Computed values

formula & case & method & remark & result \\
\hline
slab model of the monoclinic HfO$_{2}$ ($\bar{1}$11) surface (P21/c, free-standing, 6 cation layers) & bare, doped with 1 La for Hf and 1 F for O per 44 Å² cell, dopants in the outermost cation layer & one-shot HSE06 on r2SCAN+rVV10 orbitals and geometries & not checked against measurements & solution energy (taking up hexagonal La2O3 and HF and giving off monoclinic HfO2 and H2O) -2.390 eV per La \\
a free-standing (100) film of 6 cation layers cut from polar orthorhombic (Pca21) Hf0.5Zr0.5O2 & polar axis c, Hf and Zr in alternate planes, 1×2 cell, bare, doped with 1 La for Hf and 1 interstitial H per 51 Å² cell, dopants in the middle layers & PBEsol on r2SCAN+rVV10 geometries & not checked against measurements & dopant solution energy (H$_{2}$O and hexagonal La$_{2}$O$_{3}$ consumed, monoclinic HfO$_{2}$ formed) 0.473 eV per La \\